| Compound | Symmetry | Case | Method | Remark | Result |
|---|---|---|---|---|---|
| Ru2RhAl3 | P-3m1 | neutral Rh vacancy, 36-atom cell, from the pure elements | PBEsol | - | defect formation enthalpy ΔHf 2.74 eV |
| Sn2GeTe4 | P-1, No. 2 | Sb_Sn, 1 in 10 | HSE06 | - | electronic density of states near the Fermi level (within about 0.4 eV) 0.311 states/eV per atom |
| Al5In2P2As5 | Cm, No. 8 | Hg_In (next to 4 As), 1 in 6 | optB88-vdW | - | theoretical largest eigenvalue gap in the neighborhood of the Fermi level 0.959 eV; theoretical highest occupied to lowest unoccupied eigenvalue gap 0.000 eV |
| Ti3Ge | Pm-3n, No. 223 | Ti_Ge (q = 0), 32-atom cell | HSE06 | - | electronic density of states near the Fermi level (within about 0.4 eV) 0.942 states/eV per atom |
| CuLa2CsSe4 | Cmcm, No. 63 | La_i (q = 0), 32-atom cell | r²SCAN+D3(BJ)-ATM | doubtful: the moment doesn't fit the electron count, so bands are partly filled on this k-mesh | cell spin magnetic moment 2.111 Bohr magnetons; maximum local spin moment 0.466 Bohr magnetons |
| KNaOsCl6 | P312 | - | HSE06 | doubtful | theoretical highest occupied to lowest unoccupied eigenvalue gap 1.486 eV |
| lanthanum orthoniobate | P2/c, No. 13 | V_La (q = 0), 24-atom cell | r2SCAN | - | cell spin magnetic moment 3 Bohr magnetons; maximum local spin moment 0.494 Bohr magnetons |
| Cu2Au(110) slab | I4/mmm, No. 139 | 10.8 Å film | N12 | - | WF 4.57 eV |
| Zn5Pd2Ir(100) slab | I4/mmm, No. 139 | 5.8 Å film | HSE06 | - | theoretical band gap Eg 0.00 eV |
| CuHf3(110) slab | P4/mmm, No. 123 | 8.8 Å film | r2SCAN | - | average nearest-neighbour interatomic distance 2.760 Å; extent of the slab's atomic coordinates along the surface normal 6.561 Å; minimum atomic pair distance r_min 2.661 Å |
| gallium(III) fluoride | - | (10-10)-oriented film, about 7 Å thick, with H for the outermost F | PBEsol | - | thickness between the outermost atoms 8.134 Å; nearest-neighbour separation between a substitutional atom and the host film 1.516 Å |
| Ti2Co3Ge | P63/mmc | As substituting for Ge, 1 in 6 | HSE06 | - | electronic density of states near the Fermi level (within about 0.4 eV) 0.588 states/eV per atom |